Calculated properties

1. Hf₀.₇₄Mg₀.₁₉Al₀.₀₇O₁.₇₇₅ glass: r²SCAN with HSE06's shift (remark: a learned potential made the glass) theoretical band gap energy by the Tauc method 5.63 eV, n at 633 nm 2.023
2. amorphous Hf67Zr33 oxynitride with 48% N: r²SCAN with HSE06's shift (remark: a learned potential made the glass) theoretical band gap energy by the Tauc method 3.09 eV, n at 633 nm 2.530
3. Zn₀.₆₆Sn₀.₂₅Al₀.₀₉O₁.₂₉₅ glass: DFT (r2SCAN) (remark: a learned potential made the glass) static k value 12.9
4. Ge₀.₃As₀.₁₂Sb₀.₁₃Te₀.₄₅ glass: r²SCAN with HSE06's shift (remark: a learned potential made the glass) n at 1550 nm 4.871